DFT results

According to SCAN, orthorhombic BaCaAl$_4$Se$_4$Te$_4$ (C222) has an onset of the high-absorption region (α ≥ 10/μm) of 3.380 eV, a reflectance at 589 nm of 20.90 %, a RI at 589 nm of 2.684, an extinction coefficient k at 589 nm of 0.000, a RI at 193 nm of 1.808 and an extinction coefficient k at 193 nm of 2.124. At the GGA-PBEsol level, cubic La$_3$Cu$_3$Sb$_4$ (I$\bar{4}$3d) (-1.5% biaxial strain in the (110) plane) shows an onset of the high-absorption region (α ≥ 10/μm) of 1.105 eV, a reflectance at 589 nm of 54.34 %, a RI at 589 nm of 4.508, an extinction coefficient k at 589 nm of 3.026, a RI at 193 nm of 1.235 and an extinction coefficient k at 193 nm of 2.213. At the GGA-PBEsol level, tetragonal MgPbP$_2$ (I$\bar{4}$2d) (+0.8% uniaxial strain along [001]) shows an onset of the high-absorption region (α ≥ 10/μm) of 1.299 eV, a reflectance at 589 nm of 35.61 %, a RI at 589 nm of 3.258, an extinction coefficient k at 589 nm of 1.453, a RI at 193 nm of 1.359 and an extinction coefficient k at 193 nm of 2.339. According to r2SCAN+rVV10, SrPbZn2O2S2 (P3m1) (+2.4% uniaxial strain along [11-20]) has an onset of the high-absorption region (α ≥ 10/μm) of 3.370 eV, a reflectance at 589 nm of 19.45 %, a RI at 589 nm of 2.578, an extinction coefficient k at 589 nm of 0.000, a RI at 193 nm of 2.307 and an extinction coefficient k at 193 nm of 1.355. At the GGA-PBEsol level, Mg3BN3 (P4/mmm) (-2% biaxial strain in the (001) plane) shows an onset of the high-absorption region (α ≥ 10/μm) of 3.323 eV, a reflectance at 589 nm of 15.84 %, a RI at 589 nm of 2.316, an extinction coefficient k at 589 nm of 0.107, a RI at 193 nm of 2.609 and an extinction coefficient k at 193 nm of 0.925. According to r²SCAN, tetragonal Rb$_2$SnH$_5$F (I4mm) has an onset of the high-absorption region (α ≥ 10/μm) of 4.984 eV, a reflectance at 589 nm of 7.303 %, a RI at 589 nm of 1.741, an extinction coefficient k at 589 nm of 0.000, a RI at 193 nm of 2.248 and an extinction coefficient k at 193 nm of 0.800. According to N12, NaHSe (P4/nmm) has an onset of the high-absorption region (α ≥ 10/μm) of 4.345 eV, a reflectance at 589 nm of 12.49 %, a RI at 589 nm of 2.093, an extinction coefficient k at 589 nm of 0.000, a RI at 193 nm of 1.791 and an extinction coefficient k at 193 nm of 1.590. At the HSE level, LiBi2NbO6 (R3) (R3 order with 50% unlike pairs) shows an onset of the high-absorption region (α ≥ 10/μm) of 4.025 eV, a reflectance at 589 nm of 19.58 %, a RI at 589 nm of 2.588, an extinction coefficient k at 589 nm of 0.000, a RI at 193 nm of 2.474 and an extinction coefficient k at 193 nm of 1.844. At the SCAN0 level, K2CAs2 (I4/mmm) shows an onset of the high-absorption region (α ≥ 10/μm) of 2.938 eV, a reflectance at 589 nm of 15.13 %, a RI at 589 nm of 2.273, an extinction coefficient k at 589 nm of 0.000, a RI at 193 nm of 1.537 and an extinction coefficient k at 193 nm of 0.567. According to GW (G0W0@r2SCAN), orthorhombic Ca$_3$CdS$_4$ (Pmmm) has an onset of the high-absorption region (α ≥ 10/μm) of 4.580 eV, a reflectance at 589 nm of 15.25 %, a RI at 589 nm of 2.281, an extinction coefficient k at 589 nm of 0.000, a RI at 193 nm of 2.702 and an extinction coefficient k at 193 nm of 0.966. At the GGA-PBEsol level, tetragonal Hf$_4$Pt$_4$InGaSb$_2$ (I$\bar{4}$) shows an onset of the high-absorption region (α ≥ 10/μm) of 1.776 eV, a reflectance at 589 nm of 51.30 %, a RI at 589 nm of 5.678, an extinction coefficient k at 589 nm of 1.429, a RI at 193 nm of 1.987 and an extinction coefficient k at 193 nm of 2.689. According to r²SCAN, monoclinic YLuCu$_2$Te$_4$ (P2/m) has an onset of the high-absorption region (α ≥ 10/μm) of 1.771 eV, a reflectance at 589 nm of 40.09 %, a RI at 589 nm of 4.034, an extinction coefficient k at 589 nm of 1.263, a RI at 193 nm of 1.840 and an extinction coefficient k at 193 nm of 1.972. According to M11, monoclinic Cd$_5$Be$_3$S$_7$Te (Cm) has an onset of the high-absorption region (α ≥ 10/μm) of 7.887 eV, a reflectance at 589 nm of 10.27 %, a RI at 589 nm of 1.943, an extinction coefficient k at 589 nm of 0.000, a RI at 193 nm of 2.239 and an extinction coefficient k at 193 nm of 0.000. At the GGA-PBEsol level, Mg4SSe2Te (Fmm2) shows an onset of the high-absorption region (α ≥ 10/μm) of 3.638 eV, a reflectance at 589 nm of 18.46 %, a RI at 589 nm of 2.507, an extinction coefficient k at 589 nm of 0.000, a RI at 193 nm of 2.067 and an extinction coefficient k at 193 nm of 1.824. At the GGA-PBEsol level, trigonal CdBe$_7$S$_5$Se$_3$ (P3m1) shows an onset of the high-absorption region (α ≥ 10/μm) of 4.195 eV, a reflectance at 589 nm of 20.58 %, a RI at 589 nm of 2.660, an extinction coefficient k at 589 nm of 0.049, a RI at 193 nm of 3.318 and an extinction coefficient k at 193 nm of 2.577. At the r²SCAN level, monoclinic ordered Zn$_{0.25}$Cd$_{0.75}$S (Pm) shows an onset of the high-absorption region (α ≥ 10/μm) of 3.445 eV, a reflectance at 589 nm of 19.00 %, a RI at 589 nm of 2.522, an extinction coefficient k at 589 nm of 0.224, a RI at 193 nm of 2.397 and an extinction coefficient k at 193 nm of 1.347. At the HSE level, cubic Fr$_2$TeCl$_6$ (Fm$\bar{3}$m) (+2.4% biaxial strain in the (110) plane) shows an onset of the high-absorption region (α ≥ 10/μm) of 3.821 eV, a reflectance at 589 nm of 9.733 %, a RI at 589 nm of 1.907, an extinction coefficient k at 589 nm of 0.000, a RI at 193 nm of 2.114 and an extinction coefficient k at 193 nm of 1.434. At the r²SCAN level, rhombohedral MgZn$_6$S$_7$ (R3m) shows an onset of the high-absorption region (α ≥ 10/μm) of 4.114 eV, a reflectance at 589 nm of 17.43 %, a RI at 589 nm of 2.434, an extinction coefficient k at 589 nm of 0.000, a RI at 193 nm of 3.121 and an extinction coefficient k at 193 nm of 2.081. At the r²SCAN level, Ga2Al2NAs3 (P-4m2) (+2.25% biaxial strain in the (001) plane, other dimensions held) shows an onset of the high-absorption region (α ≥ 10/μm) of 1.754 eV, a reflectance at 589 nm of 30.45 %, a RI at 589 nm of 3.302, an extinction coefficient k at 589 nm of 0.695, a RI at 193 nm of 1.587 and an extinction coefficient k at 193 nm of 2.731. At the r²SCAN level, monoclinic Mg$_2$Hg$_2$Se$_3$S (Pm) shows an onset of the high-absorption region (α ≥ 10/μm) of 2.210 eV, a reflectance at 589 nm of 23.34 %, a RI at 589 nm of 2.805, an extinction coefficient k at 589 nm of 0.399, a RI at 193 nm of 2.300 and an extinction coefficient k at 193 nm of 1.441. At the PBEsol0 level, monoclinic Sr$_2$CuN$_2$O$_8$ (C2/m) shows an onset of the high-absorption region (α ≥ 10/μm) of 4.982 eV, a reflectance at 589 nm of 6.413 %, a RI at 589 nm of 1.678, an extinction coefficient k at 589 nm of 0.000, a RI at 193 nm of 1.739 and an extinction coefficient k at 193 nm of 0.150. According to vdW-DF2, åkermanite (dicalcium magnesium disilicate) has an onset of the high-absorption region (α ≥ 10/μm) of 5.966 eV, a reflectance at 589 nm of 7.275 %, a RI at 589 nm of 1.739, an extinction coefficient k at 589 nm of 0.000, a RI at 193 nm of 2.147 and an extinction coefficient k at 193 nm of 0.196. Measurements on it find a refractive index of 1.633 (akermanite, at 589 nm). At the TASK level, Föppl-structure lithium peroxide (+0.75% uniaxial strain along [1-100]) shows an onset of the high-absorption region (α ≥ 10/μm) of 5.796 eV, a reflectance at 589 nm of 5.320 %, a RI at 589 nm of 1.600, an extinction coefficient k at 589 nm of 0.000, a RI at 193 nm of 1.809 and an extinction coefficient k at 193 nm of 0.629. According to rVV10, orthorhombic C$_3$H$_3$BrO$_2$ (Cmc2$_1$) (at 4 GPa) has an onset of the high-absorption region (α ≥ 10/μm) of 2.602 eV, a reflectance at 589 nm of 17.18 %, a RI at 589 nm of 2.416, an extinction coefficient k at 589 nm of 0.000, a RI at 193 nm of 1.657 and an extinction coefficient k at 193 nm of 0.418. At the revTPSS level, rhombohedral Sn$_4$SO$_7$ (R3) shows an onset of the high-absorption region (α ≥ 10/μm) of 2.899 eV, a reflectance at 589 nm of 19.74 %, a RI at 589 nm of 2.562, an extinction coefficient k at 589 nm of 0.285, a RI at 193 nm of 2.413 and an extinction coefficient k at 193 nm of 0.976. According to GGA-PBEsol, rhombohedral Mg$_2$LaTaO$_6$ (R$\bar{3}$) has an onset of the high-absorption region (α ≥ 10/μm) of 4.437 eV, a reflectance at 589 nm of 14.25 %, a RI at 589 nm of 2.213, an extinction coefficient k at 589 nm of 0.000, a RI at 193 nm of 2.020 and an extinction coefficient k at 193 nm of 1.280. At the HSE level, tetragonal MgBi$_2$O$_6$ (P4$_2$/mnm) shows an onset of the high-absorption region (α ≥ 10/μm) of 3.014 eV, a reflectance at 589 nm of 17.06 %, a RI at 589 nm of 2.390, an extinction coefficient k at 589 nm of 0.186, a RI at 193 nm of 1.912 and an extinction coefficient k at 193 nm of 0.731. At the GGA-PBEsol level, Na2CdGeS4 (Pmn21) shows an onset of the high-absorption region (α ≥ 10/μm) of 3.233 eV, a reflectance at 589 nm of 18.31 %, a RI at 589 nm of 2.495, a RI at 193 nm of 2.103 and an extinction coefficient k at 193 nm of 1.547. According to HSE, monoclinic magnesium orthostannate (Mg$_2$SnO$_4$) (C2/m) has an onset of the high-absorption region (α ≥ 10/μm) of 5.360 eV, a reflectance at 589 nm of 7.857 %, a RI at 589 nm of 1.779, an extinction coefficient k at 589 nm of 0.000, a RI at 193 nm of 2.015 and an extinction coefficient k at 193 nm of 0.286. According to LC-ωPBE, rhombohedral K$_2$NaYCl$_6$ (R$\bar{3}$) has an onset of the high-absorption region (α ≥ 10/μm) of 12.16 eV, a reflectance at 589 nm of 3.481 %, a RI at 589 nm of 1.459, an extinction coefficient k at 589 nm of 0.000, a RI at 193 nm of 1.518 and an extinction coefficient k at 193 nm of 0.000. At the LDA level, Li2Ge2Se3 (C2/m) shows an onset of the high-absorption region (α ≥ 10/μm) of 1.467 eV, a reflectance at 589 nm of 50.40 %, a RI at 589 nm of 4.344, an extinction coefficient k at 589 nm of 2.545, a RI at 193 nm of 1.400 and an extinction coefficient k at 193 nm of 1.696. According to rev-vdW-DF2, monoclinic Pd$_2$SiS$_6$ (C2/m) has an onset of the high-absorption region (α ≥ 10/μm) of 1.117 eV, a reflectance at 589 nm of 54.27 %, a RI at 589 nm of 4.204, an extinction coefficient k at 589 nm of 3.114, a RI at 193 nm of 2.239 and an extinction coefficient k at 193 nm of 1.405.